First-principles data

compound, symmetry, system, functional, remark, "distance from the Cr atom to its nearest neighbour, Zn (charge 0) [Å]"
ZnTe, F-43m, interstitial Cr, HSE06, the guest may have taken a host atom's site, 2.50